Q: What does DFT (PBEsol) give for Hf2N2Se [P63/mmc]?
A: The enthalpy of formation is -1.82 eV/atom.

Task: estimate the hybrid DFT (HSE06) result for hexagonal HfTiNS [P6₃mc].
Answer: enthalpy of formation -1.62 eV/atom

Q: What does BEEF-vdW give for trigonal BaZnO₂ [P3₁21]?
A: The enthalpy of formation is -2.13 eV/atom.

Task: estimate the DFT (PBEsol) result for trigonal Co₆N [P3̄1m].
Answer: enthalpy of formation 0.04 eV/atom

Task: estimate the DFT (r2SCAN) result for orthorhombic K₂Li₄PSb [Pmm2].
Answer: enthalpy of formation -0.67 eV/atom

Task: estimate the PET-OMat-S (machine-learned potential) result for hexagonal LuSeH [P6̄m2].
Answer: enthalpy of formation -1.38 eV/atom

Q: What does rev-vdW-DF2 give for ZrTa5Al3C3 [Cm] (remark: doubtful: it includes the strain energy of another functional's geometry)?
A: The enthalpy of formation is -0.59 eV/atom.

Task: estimate the hybrid DFT (HSE06) result for NiPtAs2 [P-3m1].
Answer: enthalpy of formation -0.36 eV/atom